compound; symmetry; case; theory; result
hexagonal UPtSn; P-62m; +0.5% axial strain in the [1-100] direction; HISS; "D(E) averaged from about 0.2 eV below to about 0.2 eV above EF 0.224 states/eV per atom; spin polarisation near the Fermi level 42.38 %; largest single-site spin moment (m_max) 2.713 μB"
monoclinic Sr₂Cu₆Sn; C2/m; -; SOGGA11; D(E) averaged from about 0.2 eV below to about 0.2 eV above EF 0.427 states/eV per atom